With r²SCAN+rVV10, we obtain for the band of the symmetric N-H stretch of NH2 bonded to Si (4 modes per cell) at the reacting site before the step N-H* + HfCl4 → N-HfCl3* + HCl on Si(100)-(2×1), with one NH2 and one H on each dimer, and every NH2 on the same side of the row (1.2 nm² cell) a mean length of the stretching bonds of 1.014 Å and a Cartesian force constant between the bond's two atoms (along the bond) of 41.3 eV/Å².

Calculations on the aqueous cleavage of the Si-O bond of SiH-O at a corner of the cage Si4O6, whose other corners bear H (a cluster model of hydrogen silsesquioxane) by OH⁻ (associative pathway, 3 additional explicit waters, etchant concentration 1 mol/L) with ωB97M-V/SMD//B3LYP-D4 (remark: this method missed its lab check; no saddle was found, so a constrained structure stands in for it) yield an electronic energy of the first transition state relative to the separated reactants (Si-O forms) of -21.5 kJ/mol.

With LAK on r²SCAN geometries, we obtain for an O atom (of a hydroxyl; neighbours Zn at 1.97 Å (which has 5 O), In at 2.10 Å (6 O); H at 1.011 Å; 1.01 Å from the defect) at interstitial H (charge +1; as a hydroxyl; nearest metals Zn at 2.3 Å, In at 2.5 Å, Zn at 2.7 Å, Zn at 2.7 Å and Zn at 2.8 Å) in amorphous indium-zinc oxide (1:3 In:Zn) (remark: such values missed their lab check; a learned potential made the glass; includes a lasting rearrangement of the glass) a quadrupole coupling C_Q of ¹⁷O of -4.09 MHz and a field-gradient asymmetry η of 0.53.

Calculations on ZnEt2 adsorbed on bare monoclinic HfO2(001) (molecular adsorbate, areal density 0.95 nm⁻²) with r²SCAN+rVV10 (remark: the surface is metastable, as it has a lower form) yield a shortest bond from adsorbate C to surface Hf of 2.45 Å, a shortest bond from adsorbate H to surface Hf of 2.26 Å, a shortest bond from adsorbate Zn to surface O of 2.04 Å, a largest change in Zn-C bond length on adsorption of 0.209 Å and a largest change in C-H bond length on adsorption of 0.027 Å.

With r²SCAN, we obtain for a free-standing 0.42 nm diameter [001] nanowire of IrSi (Pnma) (6 atoms per repeat, as Ir3Si3) (remark: this method missed its lab check on elements' work functions; partly reconstructed from the ideal cut; magnetic here, unlike the bulk, perhaps spuriously; counted from a Fermi level inside its gap) a work function of 4.79 eV.

With r²SCAN+rVV10 on rescaled PBEsol geometries, we obtain for the solute Ru on the (111) surface of Cu (Fm-3m) (unreconstructed, with the B step (close-packed, with a triangular microfacet), on the vicinal (332) surface with terraces 11.7 Å wide, one Ru per 7.6 Å of step, with Ru attached to the step as an adatom) (remark: relaxed with another moment than this method's) a magnetic moment of Ru of 2.1 μB.

With ωB97M-V//ωB97X-D3(BJ), we obtain for the gas-phase ion-pair formation e⁻ + RhCp(CO)2 → RhCp(CO)⁻ + CO⁺ + e⁻ (remark: not checked against measurements) a thermochemical threshold energy at 0 K of 14.90 eV.

Calculations on an H atom (of a hydroxyl; nearest O at 0.975 and 2.00 Å; its O has Zn at 2.09 Å (which has 4 O), In at 2.32 Å (5 O)) at an O vacancy holding two H (charge +2; as one H on metal and a hydroxyl; the missing O was bonded to 3 In and 1 Zn; nearest metals Zn at 1.9 Å, In at 2.0 Å, In at 2.3 Å, In at 2.9 Å and Zn at 3.7 Å) in amorphous multicomponent oxide with In, Ga and Zn cations in a mole ratio of 1:1:2 with HSE06 on r²SCAN geometries (remark: such values missed their lab check, which had only other elements; a learned potential made the glass) yield a quadrupole coupling C_Q of ²H of 0.275 MHz and a field-gradient asymmetry η of 0.03.

Calculations on Yb-doped wurtzite AlN with Yb on 25% of cation sites (zero stress, one Al36Yb12N48 special quasirandom structure (SQS)) with PBEsol yield a longitudinal sound speed along c at open circuit of 7.16 km/s.

With r²SCAN+rVV10, we obtain for the reaction MoCl5 → MoCl4* + Cl* at a full inhibitor layer of butylamine (bound by BuNH2 → C4H10N* + ½ H2; 6.1 per nm²), less one molecule per cell, on W (110), bare (surface cell area 1.48 nm²) (remark: other bonds change too; the inhibitors move aside, over an unknown barrier) a Bader charge of the reacting Mo atom at the transition state of 0.94 e and a Bader charge of the reacting Cl atom at the transition state of -0.63 e.

Calculations on H3O⁺-mediated B–O bond hydrolysis in B(OH)2–OB(OH)2 (B2O3 cluster model) in aqueous solution (associative pathway, 3 additional explicit waters, etchant concentration 1 mol/L) with ωB97M-V/C-PCM//B3LYP-D4 (remark: this method missed its lab check; probably too high, as the hydronium must stay beside the bond) yield a Gibbs energy of the product complex relative to the separated reactants (25 °C) of 35.3 kJ/mol.

Calculations on the gas-phase reaction CrI3 → CrI2 + I with a collision-limit estimate on ωB97M(2)//PBE0-D3(BJ) (remark: not checked against measurements) yield a log10 of an upper bound on the high-pressure rate constant in s⁻¹ (200 °C) of -1.6, a log10 of an upper bound on the high-pressure rate constant in s⁻¹ (300 °C) of 1.6 and a log10 of an upper bound on the high-pressure rate constant in s⁻¹ (400 °C) of 3.9.